DFT results

HSE06+D3 gives monoclinic benzene (C₆H₆) (P2₁/c, #14) (+1.5% biaxial strain in the (001) plane) a lattice constant a of 5.718 Å, a cell length b of 5.646 Å, a lattice parameter c of 7.746 Å, a theoretical density of 1.117 g/cm³, a mean nearest-neighbour (NN) spacing of 1.083 Å and a minimum first-shell coordination distance d_min of C of 1.083 Å.
SevenNet-l3i5 (machine-learned potential) predicts that CsCl-type RhIn (Pm-3m) (+1% uniaxial strain along [111]) has a strain energy of 0.643 meV/atom and a σ (uniaxial, tension positive) of 1.184 GPa.
HSE06 predicts that Pb₄MgS₅ (I4, #79) has a ΔE_f of -0.72 eV per atom.
SevenNet-l3i5 (machine-learned potential) predicts that PrAg₇O₁₂ (Im3̄, #204) has an average volume per atom of 12.8 Å3/atom.